DFT results

| Formula | Space group | System | Method | Remark | Result |
|---|---|---|---|---|---|
| a-InZnO (In:Zn = 2:1) | - | O atom (bonded to 3 In and 1 Zn at 2.10 to 2.36 Å), defect-free, quenched sample 2 | DFT (r2SCAN) | such values missed their lab check; a learned potential made the glass | quadrupole coupling C_Q of ¹⁷O 2.31 MHz; field-gradient asymmetry η 0.80 |
| Mo(110) (clean surface) | - | reaction [C5HF6O2]* + Mo(CO)6 → [C5HF6O2]Mo(CO)5* + CO at a full inhibitor layer of hexafluoroacetylacetone (enol) (bound by Hhfac → C5HO2F6* + ½ H2; 2.6 per nm²), 1.54 nm² cell, gas at 10 Pa | transition-state theory on rev-vdW-DF2//r2SCAN+rVV10 | not checked against measurements; a higher saddle may lie on the way; an unconfirmed saddle; with estimated vibrations | log10 of the net rate per site in s⁻¹, ignoring competing reactions (150 °C) -39.8; log10 of the net rate per site in s⁻¹, ignoring competing reactions (250 °C) -32.6; log10 of the net rate per site in s⁻¹, ignoring competing reactions (350 °C) -27.7 |
| Pt | - | interstitial F diffusion, path: the lowest for long-range travel | DFT-PBEsol | this method missed its lab check | migration volume (positive if pressure raises the barrier) 0.3 Å³; slope of the migration barrier with tensile biaxial strain in the (111) plane (minimum over orientations) -98 meV/%; slope of the migration barrier with tensile biaxial strain in the (111) plane (maximum over orientations) 89 meV/%; slope of the migration barrier with tensile strain under uniaxial stress along [100] (minimum over orientations) -9 meV/%; slope of the migration barrier with tensile strain under uniaxial stress along [100] (maximum over orientations) 14 meV/% |
| interstitial O2 in an amorphous In–Ga–Zn oxide with atomic ratio In:Ga:Zn = 1:3:6 | - | at a site beside a void where it rests at charge 0 as a triplet O2 molecule, with O bonded to no metal, and O bonded to no metal, Fermi level at the conduction band minimum, against O2 gas | HISS | a learned potential made the glass; not checked against measurements, and a related check on crystals missed; without dispersion; one site in one model | formation energy (charge 0) 0.49 eV; formation energy (charge -1) -0.24 eV; formation energy (charge -2) -1.28 eV |
| bare (110) face of GaAs | - | C atom (in C6H18HfN3; bonded to 3 H and N; one of 6 alike) of the adsorbed product of the step Hf(NMe2)4 → Hf(NMe2)3* + NMe2*, coverage 0.74 per nm² | PBEsol ΔSCF on r2SCAN+rVV10 geometries | its lab check passed, but had no case like this; the product may have lower forms | core-level C 1s binding energy (from the vacuum level of the adsorbate-free surface, calibrated to one measured line) 290.55 eV |
| amorphous In-Ga oxide (In:Ga = 1:2) | - | Ga atom (neighbours O at 1.81, 1.84, 1.86 and 1.91 Å; nearest metal Ga at 2.71 Å; 3.41 Å from the defect) at an O vacancy (charge +2; the missing O was bonded to 1 In and 2 Ga; nearest metals Ga at 2.1 Å, In at 2.1 Å, Ga at 2.2 Å, Ga at 2.6 Å and Ga at 3.4 Å) | DFT (r2SCAN) | such values missed their lab check; a learned potential made the glass; includes a lasting rearrangement of the glass | quadrupole coupling C_Q of ⁷¹Ga 29.5 MHz; field-gradient asymmetry η 0.29 |
| an isolated pair of neutral Al and La atoms | - | lowest electronic state found, relative to the separate atoms | scalar-relativistic ωB97M-V | not checked against measurements | interaction energy (1.2 Å apart) 68.85 eV; interaction energy (1.3 Å apart) 47.30 eV; interaction energy (1.4 Å apart) 31.91 eV; interaction energy (1.5 Å apart) 21.23 eV; interaction energy (1.6 Å apart) 13.91 eV; interaction energy (1.8 Å apart) 5.562 eV |
| regular silicon-silicon bond with extra fluorine close to the interface between SiO2 and Si(001) (model 3) | - | 1.6 Å into the Si from interface 1 | hybrid DFT (HSE06) | one site in one model; the passivant doesn't stay bonded at the defect; the defect moves or rebonds away from this site | net spin moment (charge state +1) 0.00 μB; length of the F atom's shortest bond, to Si (charge state +1) 1.601 Å; intrinsic atomic orbital (IAO) charge of the F atom (charge state +1) -0.54 e |
| gas-phase reaction Se(hmds)2 → Se(hmds) + hmds | - | hmds: bis(trimethylsilyl)amido | a collision-limit estimate on ωB97M(2)//PBE0-D3(BJ) | not checked against measurements | log10 of an upper bound on the high-pressure rate constant in s⁻¹ (200 °C) -4.0; log10 of an upper bound on the high-pressure rate constant in s⁻¹ (300 °C) 0.6; log10 of an upper bound on the high-pressure rate constant in s⁻¹ (400 °C) 3.9 |
| amorphous In-Ga-Zn oxide (In:Ga:Zn = 2:1:2) | - | O atom (neighbours Zn at 2.02 Å (which has 4 O), Zn at 2.03 Å (4 O), In at 2.19 Å (6 O), In at 2.19 Å (6 O)), defect-free, quenched sample 2, 1 eV broadening, energy scale calibrated to ZnO's measured peak | r2SCAN with a full core hole | such values missed their lab check; a learned potential made the glass | onset of the O K-edge absorption (where the cross-section reaches 0.25 Mb) 531.87 eV; centroid of the O K-edge absorption (over 528 to 548 eV) 538.24 eV; peak energy of the O K-edge absorption (1st of 3 peaks) 534.0 eV; peak energy of the O K-edge absorption (2nd of 3 peaks) 537.8 eV; peak energy of the O K-edge absorption (3rd of 3 peaks) 541.2 eV |
| otherwise H-covered Si(001)-2×1 | - | gain peak (mostly the symmetric Si-H stretch of SiH3 bonded to Ge) in the infrared difference spectrum (after less before, reacting groups only, field normal to the surface, 20 cm-1 line width) of the step SiH3Cl(g) → SiH3* + Cl* (at the two atoms of one dimer (bare Ge and bare Ge)), 2.4 nm² cell | r2SCAN+rVV10 | the product may have lower forms | harmonic wavenumber 2203 cm-1 |
| AlAs | - | Si_i defect, charge +2, no free-carrier scattering | PBEsol (partly with r2SCAN force constants) + T-matrix and Boltzmann transport | the same calculation in r2SCAN missed its lab check on dopants that give free carriers; the defect's scattering is probably a little low | lattice thermal conductivity at 300 K (1e17 defects/cm³) 70.3 W/(m K); lattice thermal conductivity at 300 K (1e18 defects/cm³) 68.1 W/(m K); lattice thermal conductivity at 300 K (1e19 defects/cm³) 55.2 W/(m K); lattice thermal conductivity at 300 K (1e20 defects/cm³) 27.4 W/(m K); lattice thermal conductivity at 300 K (1e21 defects/cm³) 10.5 W/(m K) |
| Ce-doped monoclinic HfO2 (P21/c) with 9.38% of cation sites substituted | - | stress-free, one quasi-random Hf29Ce3O64 cell | r2SCAN+rVV10 | - | monoclinic angle 99.0 degrees; volume per cation site 35.07 Å³ |
| CH3Cl* on Co(0001) | - | - | optB88-vdW//rev-vdW-DF2 | the same calculation in rev-vdW-DF2 missed its lab check on binding energies | harmonic free energy of adsorption at 10 Pa (200 °C) 0.57 eV; harmonic free energy of adsorption at 10 Pa (300 °C) 0.78 eV; harmonic free energy of adsorption at 10 Pa (400 °C) 0.99 eV |
| SiF3 adsorbate on the Co/Si-terminated CoSi(100) facet | - | - | r2SCAN+rVV10//rev-vdW-DF2 | the same calculation in rev-vdW-DF2 missed its lab check; the slab's lower magnetic state isn't used | formation energy (against HF(g), SiH4(g) and H2(g)) -5.24 eV |
| the aqueous cleavage of the Ge-Ge bond of GeH3-GeH3 (a cluster model of germanium) by water | - | 3 further explicit waters, in pure water, an alternative to the lowest path found, direct path with no adduct | PBE0-D3(BJ)/SMD//B3LYP-D4 | this method missed its lab check; ωB97M-V's barriers for Ge and SiGe are far above those from measured etch rates | Gibbs energy barrier at 25 °C (largest rise from the reactants or any minimum reached first) 163.2 kJ/mol |
| otherwise hydrogen-terminated 4H-SiC(000-1) surface with steps one bilayer high | - | reaction SiH3* + H* → SiH2* + H2(g) (elimination from an adsorbed fragment; the group's H leaves with the other site's H) at two neighbouring atoms of a step's edge (Si-SiH3 and Si-H), 2.62 nm² cell | transition-state theory on rev-vdW-DF2//r2SCAN+rVV10 | not checked against measurements | log10 of the rate constant of crossing the barrier in s⁻¹ (1100 °C) 3.6; log10 of the rate constant of crossing the barrier in s⁻¹ (1350 °C) 5.3; log10 of the rate constant of crossing the barrier in s⁻¹ (1600 °C) 6.5 |
| gaseous Zr(MeCp)2⁻ | - | anion of: bis(methylcyclopentadienyl)zirconium | ωB97M-V//ωB97X-D3(BJ) | - | ground-state spin multiplicity 4 |
| Sb substituting for Si at the coincidence interface of C54 TiSi2(001) with Si-terminated 3C-SiC(111) | - | one solute atom per 0.59 nm², matched at 3:7 surface cells, rotated by 10.7°, SiC strained by 1.6% and 1%, with a the shortest axis and c the longest | DFT (r2SCAN) | this method missed its lab check; an idealized interface, with no sites tried inside the SiC | Rice-Wang change in the work of separation per solute atom (negative if embrittling) (solute on the TiSi2 fracture surface) -1.45 eV; change in the work of separation per area (solute on the TiSi2 fracture surface) -0.39 J/m² |
| gas-phase reaction Lu(OiPr)3 → Lu(OH)(OiPr)2 + propene | - | - | transition-state theory on ωB97M(2)//PBE0-D3(BJ) | not checked against measurements | log10 of the high-pressure rate constant in s⁻¹ (200 °C) -18.2; log10 of the high-pressure rate constant in s⁻¹ (300 °C) -12.8; log10 of the high-pressure rate constant in s⁻¹ (400 °C) -9.0 |
| cubic Ge | Fd-3m | CTB on (111), under 2% compressive biaxial strain in the plane | LDA on r2SCAN geometries | not checked against measurements | fault energy 21.3 mJ/m² |
| SiH3F* on W(110) | - | - | detailed balance with unit sticking on optB88-vdW//rev-vdW-DF2 | the same calculation in rev-vdW-DF2 missed its lab check on binding energies | log10 of the desorption rate constant in s⁻¹ (200 °C) -9.7; log10 of the desorption rate constant in s⁻¹ (300 °C) -5.1; log10 of the desorption rate constant in s⁻¹ (400 °C) -1.9 |
| amorphous 4:2:3 indium-gallium-zinc oxide | - | Zn atom (bonded to 4 O at 1.89 to 2.07 Å), defect-free, quenched sample 3 | r2SCAN with semicore states | such values missed their lab check; a learned potential made the glass | quadrupole coupling C_Q of ⁶⁷Zn -22.8 MHz |
| amorphous 1:1:4 indium-gallium-zinc oxide | - | Zn atom (bonded to 4 O; 2.73 Å from the defect) at interstitial H (charge +1; as a hydroxyl; nearest metals Zn at 2.5 Å, Zn at 2.5 Å, Zn at 2.6 Å, Zn at 2.7 Å and Ga at 3.2 Å) | DFT (r2SCAN) | not checked against measurements; a learned potential made the glass; without the cell's charged background, about 0.2 eV higher per unit of positive charge; with the core hole its sign may differ | initial-state Zn 1s binding-energy shift (relative to its element's mean in the defect-free film) 0.03 eV; initial-state Zn 1s binding-energy shift (relative to the same atom without the defect) 0.12 eV |
| aqueous oxidation of the Si-B bond of SiH2(OH)-BH3⁻ (a cluster model of boron-doped silicon) by HO2⁻ | - | 3 further explicit waters, etchant at 1 mol/L, one-step oxidation | LC-ωPBE-D3(BJ)/SMD//B3LYP-D4 | this method missed its lab check; the change with temperature is unreliable; continuum solvation is poor at so high a charge | log10 of the Eyring rate per bond in s⁻¹ (80 °C, 1 mol/L of etchant) -4.9 |
| the gas-phase reaction BiH2(SMe) → BiH2 + SMe | - | - | a collision-limit estimate on ωB97M-V//PBE0-D3(BJ) | not checked against measurements | log10 of an upper bound on the high-pressure rate constant in s⁻¹ (200 °C) -4.7; log10 of an upper bound on the high-pressure rate constant in s⁻¹ (300 °C) -0.8; log10 of an upper bound on the high-pressure rate constant in s⁻¹ (400 °C) 1.9 |
| reaction Al(CH3)(Cp)* → Al(CH3)* + (Cp)* on Al/Ir-terminated IrAl(110) | - | - | optB88-vdW//rev-vdW-DF2 | the same calculation in rev-vdW-DF2 missed its lab check | activation barrier from the adsorbed reactant 0.36 eV |
| a shorted capacitor of tetragonal (P4mm) BaTiO3 (001) between Pt(001) electrodes | - | 9 cation planes thick, ending in BaO, fcc Pt strained to fit the film, abrupt single-domain model, planes counted from the interface that the polarization points away from | r2SCAN+rVV10 | not checked against measurements | density of states at the Fermi level in cation plane 7 0.00013 per eV per cation; density of states at the Fermi level in cation plane 8 0.0066 per eV per cation; density of states at the Fermi level in cation plane 9 0.019 per eV per cation |
| (0001) facet of hexagonal wurtzite ZnO hydroxylated to 5.6 bridging OH sites per nm² | - | band of the antisymmetric C-H stretch of CH3 bonded to Si (6 modes per cell) at the reacting site after the step O-H* + SiMe3(NMe2) → O-SiMe3* + HNMe2, 1.1 nm² cell | r2SCAN+rVV10 | such values missed their lab check in r2SCAN+rVV10; the slab has an unscreened polarization field; the product may have lower forms | harmonic wavenumber (intensity-weighted mean) 3080 cm-1; anharmonic wavenumber (Morse estimate) 2951 cm-1; harmonic wavenumber with D in place of H 2277 cm-1 |
| α-cristobalite SiO2(101) with 4.9 single silanols per nm² | - | reaction O-[C3H9Si]* + Ru(EtCp)2 → O-Ru(EtCp)* + [C3H9Si]EtCp (Ru(EtCp)2 = bis(ethylcyclopentadienyl)ruthenium) at a full inhibitor layer of (dimethylamino)trimethylsilane (bound by SiMe3(NMe2) + H* → SiC3H9* + C2H7N; 2.5 per nm²), less one molecule per cell,, 1.63 nm² cell | ωB97M-V//r2SCAN+rVV10 | not checked against measurements; the separated products may be too high | reaction energy (from the separated reactants to the separated products) 3.50 eV |
| bare Rh(111) slab | - | surface Rh atom (bonded to 9 Rh, and to Si of the adsorbate; level with the adsorbate-free surface's top heavy atom; one of 2 alike) beside reacted SiBr4 (split into BrSi (on Rh) and 3 × Br (on Rh)), coverage 1.01 per nm² | r2SCAN on r2SCAN+rVV10 geometries | other products may be lower | Bader charge of Rh (ground state) -0.36 e; Bader charge of Rh (with the core hole, counting its charge) -0.41 e; range of the initial-state Rh 3d5/2 shifts over the like atoms (highest less lowest) 0.06 eV |
| A-type La2O3 | - | V_La defect, charge -2, spin 1/2, about Cs symmetry, nucleus: O with 1 O at 2.41 Å and 6 La at 2.73 to 2.87 Å, with the most spin | hybrid DFT (HSE06) | this charge is never the stable one; the state is in doubt | isotropic ¹⁷O hyperfine coupling a -55.1 MHz; axial ¹⁷O hyperfine coupling b (A∥ = a + 2b) -102 MHz; quadrupole coupling eQVzz/h of ¹⁷O -11.9 MHz; field-gradient asymmetry η 0.07; net spin on the atom (in its Voronoi cell) 0.682 electrons; net s spin on the atom (in its PAW sphere) 0.012 electrons |